Computed values

Calculations on Ca2GeN (Cmcm) with DFT-r2SCAN yield a shear modulus of 25.2 GPa, a Young's modulus of 66.2 GPa, a Poisson's ratio ν of 0.31 and a universal elastic anisotropy (AU) of 1.5.